We ran LDA on a neutral O vacancy (site 2 of 2) in NaCoNi2O6 in C2/m (30-atom cell, from the pure elements) (remark: doubtful: it includes the strain energy of another functional's geometry) and found that its defect formation energy is 2.60 eV. We ran HISS+SOC on a (0 1 0) slab of B4PAs2Sb in Cm (film thickness 3.4 Å) and found that its theoretical band gap is 2.25 eV. When Ta5Cu in C2/m is calculated with r²SCAN, the lattice constant a is 10.25 Å, the lattice constant b is 3.401 Å, the lattice constant c is 6.190 Å, the density is 15.67 g/cm³, the mean distance to the nearest neighbour is 2.782 Å and the β of the conventional cell is 108.0 °. When a sheet of NbPtS2Se2 in Pm (1-layer slab) is calculated with rVV10, the energy of formation is -0.49 eV/atom. We ran GGA-PBEsol on a neutral O interstitial in Ba8RhPt3 in R-3m (24-atom cell, from the pure elements) and found that its defect formation energy is -3.76 eV. When TiAl3-type Pd3In in I4/mmm is calculated with MS-PBEl (remark: doubtful: the average over energy may be far from the value at the Fermi level itself, and can even change the other way), the density of states within about 0.4 eV of the Fermi level is 0.628 states/eV per atom. When the (100) surface of Pd3Se in Cmcm (11.5 Å film) is calculated with TM (remark: doubtful: it includes the strain energy of another functional's geometry), the surface energy is 1.68 J/m2. When a neutral bromine-site vacancy (V_Br) in Rb2PdI2Br4 in I4/mmm (36-atom supercell) is calculated with B1WC, the theoretical widest gap near the Fermi level is 1.204 eV, the theoretical gap between filled and empty levels is 1.204 eV, the net spin moment of the cell is 1 μB and the largest spin moment on one atom is 0.442 μB.